ZnWO2Cl4 (space group Cm) by r²SCAN+D4 → effective hole mass mh* along the direction of smallest mass 1.07 m_0, mh* along the heaviest direction 15.98 m_0, energy separation to the next band at the valence band maximum 0.11 eV, mean conduction-band effective mass parallel to the layers 1.78 m_0
orthorhombic GaSi3P (space group Pmn2_1) by DFT-r2SCAN → mh* along the heaviest direction 0.47 m_0, energy separation to the next band at the valence band maximum 0.00 eV, mean effective mass m* of the heavier charge carrier 0.43 m_0
Ra3SnS4 (space group R3m) by r²SCAN+rVV10 → calculated band gap 1.96 eV
tetragonal B2SO6 (space group I-42d) by DFT-r2SCAN → ε_inf 2.70, min. optical phonon freq. 107 cm⁻¹, frequency of the highest optical mode at the Γ point (LO–TO splitting included) 1375 cm⁻¹, width of the range with a negative dielectric constant within the 770–1250 cm⁻¹ window 28 cm⁻¹
tetragonal PbAl2Te4 (space group I422) by r²SCAN+rVV10 → total magnetic moment per atom 0.00 μ_B/atom
K2LiOCl (space group P4/mmm) by the Bethe-Salpeter equation (on r²SCAN's bands) → BSE-calculated electron–hole binding energy of the lowest-lying spin-singlet exciton 0.873 eV, first bright exciton energy above S1 0.000 meV, E(first non-dark singlet) − E(S1) 0.000 meV, total oscillator strength of the first bright excitonic transition 1.22 per nm³, lowest bright exciton oscillator strength for optimally polarised light 1.8 per nm³, exciton singlet–triplet splitting 159.7 meV
rhombohedral La4Yb (space group R-3m) by DFT (LDA) → mass per unit volume 7.65 g/cc, D(EF) 1.68 per eV per atom
hexagonal InTa3Se6 (space group P-62m) by DFT-r2SCAN → total magnetic moment per atom 0.00 μ_B/atom
cubic Y3SnB (space group Pm-3m) by r²SCAN+rVV10 → mass per unit volume 5.25 g/cc, energy above the lowest-energy combination of other phases 62 meV per atom, cohesive energy Ec 5.17 eV/atom, D(EF) 0.26 per eV per atom
tetragonal MnAgAs (space group P4/nmm) by DFT-r2SCAN → mass per unit volume 6.84 g/cc, cohesive energy Ec 3.21 eV/atom
Ba5O4(OH)2 (space group P-3m1) by HSE06+D3 → calculated smallest valence-to-conduction band separation at the same k-point 3.58 eV, mass per unit volume 5.45 g/cc, energy above the lowest-energy combination of other phases 46 meV per atom
hexagonal CaEr2Hg6 (space group P6/mmm) by DFT-PBEsol (remark: 4f moments left out) → total magnetic moment per atom 0.00 μ_B/atom
tetragonal Rb2CuRhBr6 (space group I4/m) by r²SCAN+rVV10 → min. optical phonon freq. -40 cm⁻¹, frequency of the highest optical mode at the Γ point (LO–TO splitting included) 231 cm⁻¹
filled skutterudite LaRu4As12 by DFT-r2SCAN → formation energy per atom -0.56 eV/atom
cubic LiNbPtCd (space group F-43m) by DFT-PBE → atomic volume 16.3 Å3/atom
monoclinic Tl2YSbS4 (space group P2/m) by DFT-PBE → total magnetic moment per atom 0.00 μ_B/atom